{"formula": "the gas-phase dissociative ionization e⁻ + MoO2MeCl → MoO2Me + Cl⁺ + 2 e⁻", "xc": "B2GP-PLYP-D3(BJ)//ωB97X-D3(BJ)", "remark": "not checked against measurements", "thermodynamic energy threshold E_thr at 0 K [eV]": 17.54}
{"formula": "the gas-phase dissociative ionization e⁻ + (SiMeCl2)2 → CH3SiCl2SiCl2⁺ + CH3 + 2 e⁻", "case": "parent molecule: 1,1,2,2-tetrachloro-1,2-dimethyldisilane", "xc": "CCSD(T)//ωB97X-D3(BJ)", "remark": "not checked against measurements", "thermodynamic energy threshold E_thr at 0 K [eV]": 11.13}
{"formula": "the gas-phase dissociative ionization e⁻ + ReO2Cl2 → ReO2Cl⁺ + Cl + 2 e⁻", "xc": "r²SCAN-D4//ωB97X-D3(BJ)", "remark": "not checked against measurements", "thermodynamic energy threshold E_thr at 0 K [eV]": 13.02}
{"formula": "electron-attachment-induced fragmentation of vapor-phase Ir(O)H2 into Ir(O)H⁻ and neutral H", "xc": "ωB97M-V//ωB97X-D3(BJ)", "remark": "not checked against measurements", "thermodynamic energy threshold E_thr at 0 K [eV]": 0.88}
{"formula": "gas-phase dissociative electron attachment e⁻ + HNEtMe → CH2NHMe⁻ + CH3", "case": "parent molecule: ethylmethylamine", "xc": "B2GP-PLYP-D3(BJ)//ωB97X-D3(BJ)", "remark": "not checked against measurements", "thermodynamic energy threshold E_thr at 0 K [eV]": 3.92}
{"formula": "gas-phase dissociative ionization e⁻ + GeCl3(dmae) → GeCl3⁺ + dmae + 2 e⁻", "case": "dmae: 2-dimethylaminoethoxo", "xc": "r²SCAN-D4//ωB97X-D3(BJ)", "remark": "not checked against measurements", "thermodynamic energy threshold E_thr at 0 K [eV]": 11.92}
{"formula": "reaction CHF=CF(g) + e⁻ → C2F2⁺(g) + H⁻(g) + e⁻", "case": "parent molecule: 1,2-difluorovinyl radical", "xc": "PBE0-D3(BJ)//ωB97X-D3(BJ)", "remark": "not checked against measurements", "thermodynamic energy threshold E_thr at 0 K [eV]": 13.02}
{"formula": "gas-phase reaction e + P(SiH3)2 → SiH3⁺ + P(SiH3) + 2e", "xc": "PBE0-D3(BJ)//ωB97X-D3(BJ)", "remark": "not checked against measurements", "thermodynamic energy threshold E_thr at 0 K [eV]": 11.12}